Calculated properties

Calculations on amorphous In–As–Te (20 at.% In, 8 at.% As and 72 at.% Te) with r²SCAN+rVV10 (remark: a learned potential made the glass; this method failed its lab check; its conductivities tend to be low) yield a thermal conductivity at room temperature from Allen-Feldman theory of 0.135 W/(m K) and a thermal diffusivity at room temperature of 0.117 mm²/s.
With r²SCAN+rVV10, we obtain for amorphous Si73Al22Ca5 oxide (remark: a learned potential made the glass; this method failed its lab check; its conductivities tend to be low) a thermal conductivity at room temperature from Allen-Feldman theory of 0.920 W/(m K) and a thermal diffusivity at room temperature of 0.511 mm²/s.
With r²SCAN+rVV10, we obtain for amorphous As–Sb–Se–S (49 at.% As, 16 at.% Sb, 13 at.% Se and 22 at.% S) (remark: a learned potential made the glass; this method failed its lab check; its conductivities tend to be low) a thermal conductivity at room temperature from Allen-Feldman theory of 0.154 W/(m K) and a thermal diffusivity at room temperature of 0.108 mm²/s.
Calculations on amorphous Sb24As10Te58Se8 with r²SCAN+rVV10 (remark: a learned potential made the glass; this method failed its lab check; its conductivities tend to be low) yield a thermal conductivity at room temperature from Allen-Feldman theory of 0.147 W/(m K) and a thermal diffusivity at room temperature of 0.124 mm²/s.